DFT results

AcCs₃Cl₆ in P2₁/c, no. 14 by PBE => V/N 43 Å^3/atom
Co4Fe5Ge3O16 in C2 by HSE06 => theoretical E_gap 0.8 eV